When the reaction Al(CH3)2* → AlCH3* + CH3(g) (desorption of a radical) at a surface P atom on otherwise unpassivated InP(110) surface (slab model with a 1.47 nm² lateral cell) is calculated with r2SCAN+rVV10, the d(Al–C) before cleavage is 1.95 Å.